Q: What does DFT-LDA give for InSbS (No. 8)?
A: The hole conductivity effective mass (directional harmonic mean) is 0.360 m_0.

Q: What does N12 give for Cu2SiS3 (No. 36)?
A: The hole conductivity effective mass (directional harmonic mean) is 0.862 m_0.

Q: What does DFT-LDA give for MgTl2SiTe4 (No. 121)?
A: The hole conductivity effective mass (directional harmonic mean) is 0.508 m_0.

Q: What does r2SCAN meta-GGA give for CsAlSe2 (No. 40) (remark: doubtful)?
A: The hole conductivity effective mass (directional harmonic mean) is 2.299 m_0.

Q: What does HSE06 hybrid DFT give for Sc4C3 (No. 220)?
A: The hole conductivity effective mass (directional harmonic mean) is 0.196 m_0, the Voigt–Reuss–Hill shear modulus is 75.74 GPa, the E_VRH is 188.1 GPa, the second-order elastic constant C11 is 232.4 GPa, the second-order elastic constant C12 is 65.73 GPa and the second-order elastic constant C44 is 71.06 GPa.

Q: What does WC give for PbTi2O5 (No. 59)?
A: The hole conductivity effective mass (directional harmonic mean) is 1.742 m_0.

Task: estimate the r2SCAN meta-GGA result for Mg2SeTe (P4/mmm).
Answer: hole conductivity effective mass (directional harmonic mean) 0.383 m_0

Q: What does r²SCAN+D3(BJ)-ATM give for KRuO3 (No. 14) (remark: doubtful)?
A: The hole conductivity effective mass (directional harmonic mean) is 5.167 m_0.

Q: What does r2SCAN meta-GGA give for Nb3VO10 (No. 1)?
A: The hole conductivity effective mass (directional harmonic mean) is 3.071 m_0 and the enthalpy of mixing ΔH_mix from the C2/c end members Nb2O5 and V2O5 is 10.35 meV/atom.

Task: estimate the SCAN+rVV10 result for ordered Ba0.75Ca0.25O (No. 221).
Answer: hole conductivity effective mass (directional harmonic mean) 0.899 m_0

Task: estimate the rVV10 result for a sheet of NpO2F2 (No. 166) (3 monolayers) (remark: doubtful: the gap is so narrow that the bands may be inverted).
Answer: hole conductivity effective mass (directional harmonic mean) 7.759 m_0

Task: estimate the GGA-PBEsol result for K2CdSnS4 (No. 5).
Answer: hole conductivity effective mass (directional harmonic mean) 0.867 m_0, Voigt–Reuss–Hill shear modulus 9.85 GPa, E_VRH 25.87 GPa, Voigt-Reuss-Hill Poisson ratio ν_VRH 0.313 and aggregate compressional wave velocity V_P 3.340 km/s